{"formula": "η-Hf3N2", "sg": "R-3m", "case": "partner: GaN(10-10), face: (0 0 1)", "xc": "r2SCAN+rVV10", "r2SCAN+rVV10 work of adhesion to GaN(10−10) [J/m^2]": 3.89}